First-principles data

Q: What does harmonic transition-state theory on optB88-vdW//rev-vdW-DF2 give for the reaction Ru(cymene)(tmm)* → Ru(cyclo[C(CH(CH3)2)CHCHC(CH2)CHCH])(tmm)* + H* on Ru(0001) (cymene: p-cymene, tmm: trimethylenemethane) (remark: the same calculation in rev-vdW-DF2 missed its lab check on barriers)?
A: The log10 of the rate constant of the forward reaction in s⁻¹ at 200 °C is 9.8, the log10 of the rate constant of the forward reaction in s⁻¹ at 300 °C is 10.4, the log10 of the rate constant of the forward reaction in s⁻¹ at 400 °C is 10.8, the log10 of the reverse rate constant in s⁻¹ at 300 °C, per site at unit coverages is -16.7 and the log10 γ at 300 °C, γ = reaction probability per gas-surface collision is 0.0.

Task: estimate the harmonic transition-state theory on RPBE//rev-vdW-DF2 result for the decomposition of chemisorbed or physisorbed Ti(NH₃)I₃ to surface-bound Ti(NH₂)I₃ and H on N/Ti-terminated TiN(100).
Answer: log10 of the rate constant of the forward reaction in s⁻¹ at 200 °C 7.3, log10 of the rate constant of the forward reaction in s⁻¹ at 300 °C 8.1, log10 of the rate constant of the forward reaction in s⁻¹ at 400 °C 8.7 and log10 of the reverse rate constant in s⁻¹ at 300 °C, per site at unit coverages 3.3

Task: estimate the harmonic transition-state theory on optB88-vdW//rev-vdW-DF2 result for HI(ads) + O(ads) → OH(ads) + I(ads) on Ni/Si-terminated NiSi(111) (remark: the same calculation in rev-vdW-DF2 missed its lab check on barriers).
Answer: log10(k_f/s⁻¹) at 200 °C, per site at unit coverages 11.1, log10(k_f/s⁻¹) at 300 °C, per site at unit coverages 11.2, log10(k_f/s⁻¹) at 400 °C, per site at unit coverages 11.3 and log10 of the reverse rate constant in s⁻¹ at 300 °C, per site at unit coverages 0.1

Q: What does harmonic transition-state theory on RPBE//rev-vdW-DF2 give for the reaction Ti(N(CH3)2)2(Cp)* → Ti(N(CH3)2)(Cp)* + N(CH3)2* on Al-terminated γ-TiAl(110) (remark: may include the slab's own magnetism; the program warned about an electronic state)?
A: The log10 of the rate constant of the forward reaction in s⁻¹ at 200 °C is 9.5, the log10 of the rate constant of the forward reaction in s⁻¹ at 300 °C is 10.1, the log10 of the rate constant of the forward reaction in s⁻¹ at 400 °C is 10.6 and the log10 of the reverse rate constant in s⁻¹ at 300 °C, per site at unit coverages is 4.4.

Task: estimate the harmonic transition-state theory on r²SCAN+rVV10//rev-vdW-DF2 result for the reaction HCHO* → CH2* + O* on Mo(110) (remark: the same calculation in rev-vdW-DF2 missed its lab check on barriers).
Answer: log10 of the rate constant of the forward reaction in s⁻¹ at 200 °C 8.7, log10 of the rate constant of the forward reaction in s⁻¹ at 300 °C 9.5, log10 of the rate constant of the forward reaction in s⁻¹ at 400 °C 10.1, log10 of the reverse rate constant in s⁻¹ at 300 °C, per site at unit coverages -6.6 and log10 γ at 300 °C, γ = reaction probability per gas-surface collision 0.0

Q: What does harmonic transition-state theory on rev-vdW-DF2 give for bond scission in Mo(HF)NF* to give MoNF* and HF* on a β-Mo₂N(001) slab terminated by Mo and N atoms (remark: this method missed its lab check on barriers; no saddle, as the path falls straight to the products)?
A: The log10 of the rate constant of the forward reaction in s⁻¹ at 200 °C is 12.0, the log10 of the rate constant of the forward reaction in s⁻¹ at 300 °C is 12.1 and the log10 of the rate constant of the forward reaction in s⁻¹ at 400 °C is 12.2.

Q: What does harmonic transition-state theory on RPBE//rev-vdW-DF2 give for the reaction Ta(NH3)I5* → Ta(NH2)I5* + H* on N-terminated ε-TaN(10-11) (remark: further bonds break past the saddle)?
A: The log10 of the rate constant of the forward reaction in s⁻¹ at 200 °C is 10.4, the log10 of the rate constant of the forward reaction in s⁻¹ at 300 °C is 10.8, the log10 of the rate constant of the forward reaction in s⁻¹ at 400 °C is 11.1 and the log10 of the reverse rate constant in s⁻¹ at 300 °C, per site at unit coverages is 0.6.

Task: estimate the harmonic transition-state theory on optB88-vdW//rev-vdW-DF2 result for NC(O)O* dissociation to NCO* + O* at the (111) surface of copper (remark: the same calculation in rev-vdW-DF2 missed its lab check on barriers).
Answer: log10 of the rate constant of the forward reaction in s⁻¹ at 200 °C 10.5, log10 of the rate constant of the forward reaction in s⁻¹ at 300 °C 10.9, log10 of the rate constant of the forward reaction in s⁻¹ at 400 °C 11.2 and log10 of the reverse rate constant in s⁻¹ at 300 °C, per site at unit coverages 2.5

Task: estimate the harmonic transition-state theory on optB88-vdW//rev-vdW-DF2 result for the reaction CH2NCH* → CH2* + HCN* on Hf/N-terminated HfN(100) (remark: the same calculation in rev-vdW-DF2 missed its lab check on barriers; the program warned about an electronic state).
Answer: log10 of the rate constant of the forward reaction in s⁻¹ at 200 °C 5.9, log10 of the rate constant of the forward reaction in s⁻¹ at 300 °C 7.2, log10 of the rate constant of the forward reaction in s⁻¹ at 400 °C 8.1 and log10 of the reverse rate constant in s⁻¹ at 300 °C, per site at unit coverages 4.2

Q: What does harmonic transition-state theory on RPBE//rev-vdW-DF2 give for the reaction TiCpCl2* → TiCl2* + (Cp)* on Si-terminated C49-TiSi2(021) (axes a < c < b) (remark: the surface itself rearranges; a much lower path may exist; DFT didn't follow the whole path)?
A: The log10 of the rate constant of the forward reaction in s⁻¹ at 200 °C is -1.9, the log10 of the rate constant of the forward reaction in s⁻¹ at 300 °C is 0.8 and the log10 of the rate constant of the forward reaction in s⁻¹ at 400 °C is 2.7.

Q: What does harmonic transition-state theory on rev-vdW-DF2 give for CHCHC* + O* → CCHC* + OH* on Rh(211) (remark: this method missed its lab check on barriers; a much lower path may exist)?
A: The log10(k_f/s⁻¹) at 200 °C, per site at unit coverages is -1.7, the log10(k_f/s⁻¹) at 300 °C, per site at unit coverages is 0.9, the log10(k_f/s⁻¹) at 400 °C, per site at unit coverages is 2.7 and the log10 of the reverse rate constant in s⁻¹ at 300 °C, per site at unit coverages is 2.4.

Task: estimate the harmonic transition-state theory on RPBE//rev-vdW-DF2 result for the reaction ScI2* + H* → ScI* + HI* on Al/Sc-terminated Al3Sc(111) (remark: no saddle, and the path may rise further).
Answer: log10(k_f/s⁻¹) at 200 °C, per site at unit coverages -12.4, log10(k_f/s⁻¹) at 300 °C, per site at unit coverages -7.7 and log10(k_f/s⁻¹) at 400 °C, per site at unit coverages -4.3

Q: What does harmonic transition-state theory on RPBE//rev-vdW-DF2 give for the reaction CH* → C* + H* on Si-terminated hexagonal MoSi2(10-11)?
A: The log10 of the rate constant of the forward reaction in s⁻¹ at 200 °C is -3.3, the log10 of the rate constant of the forward reaction in s⁻¹ at 300 °C is -0.4, the log10 of the rate constant of the forward reaction in s⁻¹ at 400 °C is 1.6 and the log10 of the reverse rate constant in s⁻¹ at 300 °C, per site at unit coverages is 1.1.

Task: estimate the harmonic transition-state theory on RPBE//rev-vdW-DF2 result for SiIN(CH₃)₂* → N(CH₃)₂* + SiI* on Si-terminated TaSi₂(101̄2).
Answer: log10 of the rate constant of the forward reaction in s⁻¹ at 200 °C 9.9, log10 of the rate constant of the forward reaction in s⁻¹ at 300 °C 10.5, log10 of the rate constant of the forward reaction in s⁻¹ at 400 °C 11.0 and log10 of the reverse rate constant in s⁻¹ at 300 °C, per site at unit coverages 8.1

Q: What does harmonic transition-state theory on r²SCAN+rVV10//rev-vdW-DF2 give for the reaction SiHF3* → SiHF2* + F* on Ru/Si-terminated CsCl-type RuSi(110) (remark: the same calculation in rev-vdW-DF2 missed its lab check on barriers; a pose with a barely broken bond is lower; the barrier may be too low, as DFT didn't follow the whole path; it probably has a faster way to split; DFT didn't follow the whole path)?
A: The log10 of the rate constant of the forward reaction in s⁻¹ at 200 °C is 1.0, the log10 of the rate constant of the forward reaction in s⁻¹ at 300 °C is 2.8 and the log10 of the rate constant of the forward reaction in s⁻¹ at 400 °C is 4.1.

Task: estimate the harmonic transition-state theory on optB88-vdW//rev-vdW-DF2 result for C₂H₅* + O* → CH₃CH* + OH* on W(110) (remark: the same calculation in rev-vdW-DF2 missed its lab check on barriers).
Answer: log10(k_f/s⁻¹) at 200 °C, per site at unit coverages -0.9, log10(k_f/s⁻¹) at 300 °C, per site at unit coverages 1.6, log10(k_f/s⁻¹) at 400 °C, per site at unit coverages 3.3 and log10 of the reverse rate constant in s⁻¹ at 300 °C, per site at unit coverages 8.5

Task: estimate the harmonic transition-state theory on optB88-vdW//rev-vdW-DF2 result for the dissociation of adsorbed cyclo[C(CH₂CH₃)(SiH₂)CHCHCHCH] into adsorbed EtCp and SiH₂ on the Ni-terminated δ-Ni₂Si(100) surface (lattice parameters b < a < c) (remark: the same calculation in rev-vdW-DF2 missed its lab check on barriers).
Answer: log10 of the rate constant of the forward reaction in s⁻¹ at 200 °C 3.1, log10 of the rate constant of the forward reaction in s⁻¹ at 300 °C 5.0, log10 of the rate constant of the forward reaction in s⁻¹ at 400 °C 6.3 and log10 of the reverse rate constant in s⁻¹ at 300 °C, per site at unit coverages 2.4

Task: estimate the harmonic transition-state theory on optB88-vdW//rev-vdW-DF2 result for the reaction TiBr₄* + AlH₃* → AlH₃Br* + TiBr₃* on the Al-terminated Al₃Ti(110) surface (remark: the same calculation in rev-vdW-DF2 missed its lab check on barriers; the program warned about an electronic state).
Answer: log10(k_f/s⁻¹) at 200 °C, per site at unit coverages 7.0, log10(k_f/s⁻¹) at 300 °C, per site at unit coverages 8.0, log10(k_f/s⁻¹) at 400 °C, per site at unit coverages 8.6 and log10 of the reverse rate constant in s⁻¹ at 300 °C, per site at unit coverages 8.4

Q: What does harmonic transition-state theory on rev-vdW-DF2 give for WF* + H* → W* + HF* on an Si-terminated tetragonal-phase WSi₂(112) slab (remark: this method missed its lab check on barriers; a much lower path may exist)?
A: The log10(k_f/s⁻¹) at 200 °C, per site at unit coverages is -19.6, the log10(k_f/s⁻¹) at 300 °C, per site at unit coverages is -13.9, the log10(k_f/s⁻¹) at 400 °C, per site at unit coverages is -9.9 and the log10 of the reverse rate constant in s⁻¹ at 300 °C, per site at unit coverages is 7.7.

Task: estimate the harmonic transition-state theory on RPBE//rev-vdW-DF2 result for SiCl₂I* -> SiCl₂* + I* on RhSi(011) with the MnP structure, Si-terminated, in the b < a < c setting.
Answer: log10 of the rate constant of the forward reaction in s⁻¹ at 200 °C 12.0, log10 of the rate constant of the forward reaction in s⁻¹ at 300 °C 12.0, log10 of the rate constant of the forward reaction in s⁻¹ at 400 °C 12.1 and log10 of the reverse rate constant in s⁻¹ at 300 °C, per site at unit coverages 8.0

Task: estimate the harmonic transition-state theory on RPBE//rev-vdW-DF2 result for the reaction SiOCH3* → CH3O* + Si* on Si-terminated HfSi(210) (axes b < c < a).
Answer: log10 of the rate constant of the forward reaction in s⁻¹ at 200 °C 10.0, log10 of the rate constant of the forward reaction in s⁻¹ at 300 °C 10.6, log10 of the rate constant of the forward reaction in s⁻¹ at 400 °C 11.0 and log10 of the reverse rate constant in s⁻¹ at 300 °C, per site at unit coverages 5.2

Q: What does harmonic transition-state theory on optB88-vdW//rev-vdW-DF2 give for the surface reaction CHCHCCH(a) → C₂H₂(a) + CHC(a) over Si-terminated IrSi(011) (axes b < a < c) (remark: the same calculation in rev-vdW-DF2 missed its lab check on barriers)?
A: The log10 of the rate constant of the forward reaction in s⁻¹ at 200 °C is -11.0, the log10 of the rate constant of the forward reaction in s⁻¹ at 300 °C is -6.7, the log10 of the rate constant of the forward reaction in s⁻¹ at 400 °C is -3.6 and the log10 of the reverse rate constant in s⁻¹ at 300 °C, per site at unit coverages is 2.0.

Q: What does harmonic transition-state theory on r²SCAN+rVV10//rev-vdW-DF2 give for the reaction Al(acac)(CH3)* → Al(acac)* + CH3* on Al-terminated θ-CuAl2(001) (acac: acetylacetonate) (remark: the same calculation in rev-vdW-DF2 missed its lab check on barriers)?
A: The log10 of the rate constant of the forward reaction in s⁻¹ at 200 °C is -1.6, the log10 of the rate constant of the forward reaction in s⁻¹ at 300 °C is 1.1 and the log10 of the rate constant of the forward reaction in s⁻¹ at 400 °C is 3.0.

Q: What does harmonic transition-state theory on RPBE//rev-vdW-DF2 give for the reaction Co(CO)3* → Co(CO)2* + CO* on Si-terminated CoSi2(111) (remark: no saddle, as the path falls straight to the products)?
A: The log10 of the rate constant of the forward reaction in s⁻¹ at 200 °C is 8.6, the log10 of the rate constant of the forward reaction in s⁻¹ at 300 °C is 9.2, the log10 of the rate constant of the forward reaction in s⁻¹ at 400 °C is 9.6 and the log10 of the reverse rate constant in s⁻¹ at 300 °C, per site at unit coverages is 1.0.

Task: estimate the harmonic transition-state theory on rev-vdW-DF2 result for CHCHCHC* dissociation to CCHCHC* + H* at the (211) surface of iridium (remark: this method missed its lab check on barriers; the barrier may be far too high, as the path may not begin at the reactant's lowest pose).
Answer: log10 of the rate constant of the forward reaction in s⁻¹ at 200 °C 8.1, log10 of the rate constant of the forward reaction in s⁻¹ at 300 °C 9.0, log10 of the rate constant of the forward reaction in s⁻¹ at 400 °C 9.7 and log10 of the reverse rate constant in s⁻¹ at 300 °C, per site at unit coverages 7.1

Q: What does harmonic transition-state theory on rev-vdW-DF2 give for the reaction TaHI4* → TaI4* + H* on Al-terminated Al3Ta(110) (remark: this method missed its lab check on barriers)?
A: The log10 of the rate constant of the forward reaction in s⁻¹ at 200 °C is 8.0, the log10 of the rate constant of the forward reaction in s⁻¹ at 300 °C is 8.8, the log10 of the rate constant of the forward reaction in s⁻¹ at 400 °C is 9.4 and the log10 of the reverse rate constant in s⁻¹ at 300 °C, per site at unit coverages is 10.0.

Q: What does harmonic transition-state theory on optB88-vdW//rev-vdW-DF2 give for formation of cyclo[CH(SiI₂)CHCHCHCH]* and I* from cyclo[CH(SiI₃)CHCHCHCH]* on the CoSi(100) facet with Co/Si termination (remark: the same calculation in rev-vdW-DF2 missed its lab check on barriers; the barrier may be too low, as DFT didn't follow the whole path)?
A: The log10 of the rate constant of the forward reaction in s⁻¹ at 200 °C is 11.3, the log10 of the rate constant of the forward reaction in s⁻¹ at 300 °C is 11.5, the log10 of the rate constant of the forward reaction in s⁻¹ at 400 °C is 11.7 and the log10 γ at 300 °C, γ = reaction probability per gas-surface collision is 0.0.

Q: What does harmonic transition-state theory on rev-vdW-DF2 give for the reaction SiHCl* → SiH* + Cl* on Si-terminated ZrSi2(021) (axes c < a < b) (remark: this method missed its lab check on barriers)?
A: The log10 of the rate constant of the forward reaction in s⁻¹ at 200 °C is 8.9, the log10 of the rate constant of the forward reaction in s⁻¹ at 300 °C is 9.5, the log10 of the rate constant of the forward reaction in s⁻¹ at 400 °C is 10.0 and the log10 of the reverse rate constant in s⁻¹ at 300 °C, per site at unit coverages is 2.7.

Q: What does harmonic transition-state theory on r²SCAN+rVV10//rev-vdW-DF2 give for SiI₃N(CH₃)₂* → SiI₂N(CH₃)₂* + I* on the Si-terminated Mo₃Si(110) surface (remark: the same calculation in rev-vdW-DF2 missed its lab check on barriers; an adsorbate has partly split; DFT didn't follow the whole path)?
A: The log10 of the rate constant of the forward reaction in s⁻¹ at 200 °C is 10.6, the log10 of the rate constant of the forward reaction in s⁻¹ at 300 °C is 11.2 and the log10 of the rate constant of the forward reaction in s⁻¹ at 400 °C is 11.6.

Q: What does harmonic transition-state theory on rev-vdW-DF2 give for the reaction CO2* → CO* + O* on Al/Ir-terminated IrAl(110) (remark: this method missed its lab check on barriers)?
A: The log10 of the rate constant of the forward reaction in s⁻¹ at 200 °C is 11.5, the log10 of the rate constant of the forward reaction in s⁻¹ at 300 °C is 11.9, the log10 of the rate constant of the forward reaction in s⁻¹ at 400 °C is 12.2, the log10 of the reverse rate constant in s⁻¹ at 300 °C, per site at unit coverages is -0.6 and the log10 γ at 300 °C, γ = reaction probability per gas-surface collision is -0.7.

Task: estimate the harmonic transition-state theory on optB88-vdW//rev-vdW-DF2 result for CH₃CCCCH₂* → CH₃CC* + CH₂C* on Al/Rh-terminated RhAl(110) (remark: the same calculation in rev-vdW-DF2 missed its lab check on barriers).
Answer: log10 of the rate constant of the forward reaction in s⁻¹ at 200 °C 0.0, log10 of the rate constant of the forward reaction in s⁻¹ at 300 °C 2.4, log10 of the rate constant of the forward reaction in s⁻¹ at 400 °C 4.1 and log10 of the reverse rate constant in s⁻¹ at 300 °C, per site at unit coverages 4.5

Task: estimate the harmonic transition-state theory on optB88-vdW//rev-vdW-DF2 result for the reaction Pt(MeCp)(CH3)3* → Pt(CH3)3* + (MeCp)* on Si-terminated PtSi(011) (axes b < a < c) (remark: the same calculation in rev-vdW-DF2 missed its lab check on barriers; further bonds break past the saddle).
Answer: log10 of the rate constant of the forward reaction in s⁻¹ at 200 °C 4.7, log10 of the rate constant of the forward reaction in s⁻¹ at 300 °C 6.0, log10 of the rate constant of the forward reaction in s⁻¹ at 400 °C 6.9, log10 of the reverse rate constant in s⁻¹ at 300 °C, per site at unit coverages -10.0 and log10 γ at 300 °C, γ = reaction probability per gas-surface collision -2.9